Calculated properties

formula; space group; case; theory; remark; result
ScTiPd6; P4/mmm; -2% biaxial strain in the (001) plane; PBEsol; -; "strain energy per atom 8.883 meV atom⁻¹; mean biaxial stress (tension positive) -5.181 GPa"
CoNi4; R-3m, rhombohedral; +2.4% uniaxial strain along [0001], other dimensions held; SevenNet-l3i5 (machine-learned potential); -; "strain energy per atom 7.552 meV atom⁻¹; axial stress under uniaxial loading (tensile positive) 9.130 GPa"
Ti4CoCu8Al3; P4/mmm, tetragonal; -0.8% biaxial strain in the (001) plane; r2SCAN; doubtful; "strain energy per atom 0.668 meV atom⁻¹; mean biaxial stress (tension positive) -1.116 GPa"
double perovskite LiLa2NbO6; -; -2.4% biaxial strain in the (001) plane; r2SCAN; -; "strain energy per atom 8.704 meV atom⁻¹; mean biaxial stress (tension positive) -4.396 GPa"
HfZr2S3Te3; Cm, monoclinic; +2.4% biaxial strain in the (001) plane; r²SCAN+D3(BJ); -; "strain energy per atom 9.819 meV atom⁻¹; mean biaxial stress (tension positive) 2.475 GPa"
Co4Ni3Ga; I4/mmm, tetragonal; +1% biaxial strain in the (001) plane; PET-OMat-S (machine-learned potential); -; "strain energy per atom 1.606 meV atom⁻¹; mean biaxial stress (tension positive) 2.243 GPa"
Ga3Al2AsNP3; C2221, orthorhombic; +1% biaxial strain in the (001) plane; PET-MAD-S 1.6 (machine-learned potential); -; "strain energy per atom 1.733 meV atom⁻¹; mean biaxial stress (tension positive) 1.469 GPa"
Ba2PtCuSb2; P-6m2, hexagonal; +1.5% biaxial strain in the (0001) plane; MACE-MPA-0 (machine-learned potential); -; "strain energy per atom 5.403 meV atom⁻¹; mean biaxial stress (tension positive) 1.868 GPa"
VPd3; P63/mmc, hexagonal; +0.75% biaxial strain in the (0001) plane; rVV10; -; "strain energy per atom 1.714 meV atom⁻¹; mean biaxial stress (tension positive) 2.272 GPa"
SrO2; C2/c, monoclinic; +2.25% shear strain between [010] and [001]; r2SCAN; -; "strain energy per atom 0.777 meV atom⁻¹; shear component of the stress tensor 0.718 GPa"
RhCu4Al5; C2/m, monoclinic; +4.5% biaxial strain in the (010) plane; PET-OMAD-S (machine-learned potential); -; "strain energy per atom 35.43 meV atom⁻¹; mean biaxial stress (tension positive) 8.248 GPa"
Ag2InSeS2; Cc, monoclinic; +2% biaxial strain in the (001) plane; PBEsol; -; "strain energy per atom 4.804 meV atom⁻¹; mean biaxial stress (tension positive) 1.697 GPa"